First-principles data

[GGA-PBEsol] CaRuIrSi2 in I-4m2: volume = 16.5 Å^3/atom
[HSE] ZrTa5Ru6 in P2/m, (001) face, d_slab = 13.6 Å: work function φ = 4.79 eV
[GGA-PBEsol] Ru2PtNiAl4 in R-3m: density of states within about 0.4 eV of the Fermi energy = 0.384 states/eV per atom
[r²SCAN+rVV10] RhMn3Te8 in R-3m: volume = 26.6 Å^3/atom
[WC] Cd8STe7 in Amm2, neutral S-on-Te antisite (site 2 of 4), 32-atom cell, from the pure elements (remark: doubtful: it includes the strain energy of another functional's geometry): defect formation energy = -0.20 eV
[rVV10] ordered W0.25Mo0.75SSe in Imm2, vanadium replacing molybdenum (next to 3 S and 3 Se), substitution level 1/6: calculated maximum gap around the Fermi energy = 0.711 eV, calculated electronic gap between occupied and empty levels = 0.000 eV
[r²SCAN] Ag2Al in P21/m, (010) face, d_slab = 10.4 Å: surface energy σ = 1.05 J/m2
[HSE] SrTaNO2 in Pm, neutral tantalum monovacancy (next to 3 N and 3 O), 30-atom cell, μi = μi(pure element) (remark: doubtful: it includes the strain energy of another functional's geometry): defect formation energy = 8.16 eV